| compound | space group | case | method | remark | electron work function [eV] |
|---|---|---|---|---|---|
| intermetallic HfTa2Mn3 | - | (110) slab, t ≈ 9 Å, outermost Mn atoms replaced with Fe | DFT-PBEsol | - | 4.52 |
| monoclinic Zr2NiGe2 (zirconium nickel germanide) | C2/m, No. 12 | (001) slab, 8.5 Å thick film | DFT-HSE06 | - | 3.66 |
| orthorhombic InTeS | Cmcm, No. 63 | (110) slab, 11.3 Å thick film | DFT-PBEsol | - | 4.95 |
| orthorhombic intermetallic V3Ru5 | Pbam, No. 55 | (100) slab, 13.0 Å thick film | DFT-r2SCAN | - | 4.16 |
| monoclinic Hf2ZrNbS8 (hafnium zirconium niobium sulfide) | Pm, No. 6 | freestanding sheet, 1L nanosheet | HSE06+D3(BJ) | - | 5.48 |
| SrMgLaIn | P4mm | (110) surface, 11.1 Å film | r2SCAN+SOC | - | 3.07 |
| tetragonal intermetallic MgSc2Au2 | P4/mbm, No. 127 | (100) slab, 7.6 Å thick film | r2SCAN+D3(BJ) | - | 3.72 |
| PdNi5 | P-3m1 | (10-10) surface, 8.8 Å film | DFT-HSE06 | doubtful: the cells may be in different spin or electronic states, so their differences needn't come from the stated change | 4.37 |
| orthorhombic intermetallic Au3In | Pmmn, No. 59 | (001) slab, 20.5 Å thick film | OFR2 | - | 4.57 |
| rhombohedral CrZrCN | R3m, No. 160 | (11-20) slab, 6.3 Å thick film | DFT-HSE06 | not the ground state; doubtful | 2.94 |
| rhombohedral intermetallic BaMg2Au | R3m, No. 160 | (11-20) slab, 7.2 Å thick film | r2SCAN+SOC | - | 2.51 |
| tetragonal intermetallic SrAu2Ag2 | I4/mmm, No. 139 | (100) slab, 6.2 Å thick film | DFT-PBEsol | - | 3.63 |
| TbScGe | - | (001) film, about 8 Å thick, with Lu for the outermost Tb | DFT-PBEsol | - | 2.79 |
| trigonal vanadium(III) chloride (VCl3) | P-31m, No. 162 | freestanding sheet, 1L nanosheet | rVV10 | - | 6.07 |
| tetragonal La3Ta2N6 (lanthanum tantalum nitride) | I4/mmm, No. 139 | (101) slab, 4.0 Å thick film | r2SCAN+SOC | - | 2.52 |
| monoclinic intermetallic WIrRh | P2_1/m, No. 11 | (010) slab, 6.5 Å thick film | HISS | - | 4.98 |
| cubic intermetallic La2IrPd | Fm-3m, No. 225 | (110) slab, 7.6 Å thick film | SOGGA | - | 2.98 |
| orthorhombic CoSeBr | Pmmn, No. 59 | freestanding sheet, 2 layers thick | DFT-r2SCAN | - | 6.04 |
| tetragonal intermetallic Ca4Mg | I4/m, No. 87 | (110) slab, 13.6 Å thick film | HISS | - | 2.87 |
| ScHf4Zn5 | P4/mmm | (110) surface, 9.2 Å film | HISS | - | 4.28 |
| tetragonal intermetallic Ti2Al3 | P4/m, No. 83 | (110) slab, 4.4 Å thick film | DFT-HSE06 | - | 3.73 |
| tetragonal intermetallic MgSc3Pd2 | P4/mmm, No. 123 | (110) slab, 4.7 Å thick film | DFT-HSE06 | - | 3.43 |
| rhombohedral TiV2NiSi2 (titanium vanadium nickel silicide) | R-3m, No. 166 | (11-20) slab, 7.4 Å thick film | r2SCAN+rVV10 | - | 4.07 |
| orthorhombic HfCoSi (hafnium cobalt silicide) | Pnma, No. 62 | (001) slab, 14.0 Å thick film | BEEF-vdW | - | 3.84 |